formula & system & method & remark & result \\
\hline
La on Ta's site in amorphous Ta50Si20N30 & mean over sites & PBEsol on r2SCAN geometries & not checked against measurements; a learned potential made the glass; some hops end in hardly any well; only 1 site gave a value; sites were chosen for an easy hop of the host's atom & migration barrier into a neighboring Ta vacancy 1.27 eV; vacancy-assisted diffusion activation energy measured from the Ta self-diffusion value (difference of migration barriers, less the binding to the vacancy) -1.66 eV \\
bismuth in place of an tantalum atom in amorphous TaN & arithmetic mean over sites & RPBE on r2SCAN geometries & not checked against measurements; a learned potential made the glass; some hops end in hardly any well; only 1 site gave a value; sites were chosen for an easy hop of the host's atom & migration barrier into a neighboring Ta vacancy 0.34 eV \\
boron in place of an tantalum atom in amorphous Ta$_2$N & arithmetic mean over sites & r²SCAN & not checked against measurements; a learned potential made the glass; some hops don't start from their lowest state; sites were chosen for an easy hop of the host's atom & migration barrier into a neighboring Ta vacancy 0.43 eV \\
ruthenium in place of an tantalum atom in amorphous Ta$_{50}$N$_{32}$O$_{18}$ & arithmetic mean over sites & PBEsol on r2SCAN geometries & not checked against measurements; a learned potential made the glass; the electronic state varies in some hops; sites were chosen for an easy hop of the host's atom & migration barrier into a neighboring Ta vacancy 1.84 eV \\